DFT results

When an ordered monolayer of the thiol C6HF5S (R-SH → RS* + ½ H2, R = pentafluorophenyl) on bare Cu(111) surface (areal density 2.6 nm⁻², 1-molecule supercell) is calculated with BEEF-vdW on rev-vdW-DF2 geometries (remark: this kind of calculation missed its lab check; without the metal adatoms that real thiolates bind; such changes were mostly too negative), the work function shift ΔΦ on coating is 0.29 eV. When an ordered monolayer of the aminosilane C6H17NSi (O-H* + R-SiMe2(NMe2) → O-SiMe2R* + HNMe2, R = ethyl) on hydroxylated α-Al2O3(0001), with 15.3 bridging OH per nm² (2.04 molecules per nm², 2 per cell) is calculated with r2SCAN+rVV10 on rev-vdW-DF2 geometries (remark: this kind of calculation missed its lab check; such changes were mostly too negative), the coating-induced work function change Δφ from the vacuum level shift under flat-band conditions is 0.30 eV. We ran rev-vdW-DF2 on an ordered monolayer of the thiol C11H24OS (R-SH → RS* + H*, R = 11-hydroxyundecyl, H* on a surface anion) on unmodified HfO2(001) in the monoclinic phase (areal density 3.79 nm⁻², 1-molecule supercell) (remark: this kind of calculation missed its lab check; such changes were mostly too negative) and found that its coating-induced work function change Δφ from the vacuum level shift under flat-band conditions is -1.00 eV.